First-principles data

With HSE06+D3, we obtain for Ga4SnSe7 (Pc) (remark: D3 may have made this false) a calculated band gap of 2.76 eV. When it is measured, the band gap is 2.55 eV (monoclinic, single crystal).

Calculations on K2EuGeSe5 (P21/c) with r2SCAN yield a formation energy from the elements of -1.20 eV per atom.

Calculations on AgGaTe2 (I-42d) with B3LYP yield a formation energy from the elements of -0.44 eV per atom. Experiment gives it a formation enthalpy of -140.2 kJ/mol.

Calculations on rock-salt SrS (lattice parameters and atomic positions from r2SCAN+rVV10) with evGW0 yield a calculated minimum direct energy gap of 5.14 eV. As measured, it has a smallest direct gap of 4.83 eV (NaCl type, single crystal, 2 K, direct gap at X point).